Calculated properties

Zr5FeZn4 (P4/mmm) was studied in GGA-PBEsol, where its computed energy gap equals 0.0 eV.